Formula; Symmetry; System; Functional; Remark; Result
MgZr2O5; Cmcm; (001) surface, 10.4 Å film; DFT (PBE); -; electron affinity 1.51 eV
Al2 In3 N6 Sc1; P31m, no. 157; substitutional Hg on the In site, 1 in 9; DFT (PBE); -; ΔE_sub 3.32 eV
Fe1 Ni1; -; (110)-cut slab, about 9 Å thick ({100} on the underlying cubic axes); DFT (PBE); -; total magnetic moment per atom 1.74 Bohr magnetons per atom
Ge1 N8 Si2 Sn1 Zr2; Pm, no. 6; -; DFT (PBEsol); doubtful; hole conductivity effective mass (directional harmonic mean) 1.464 m₀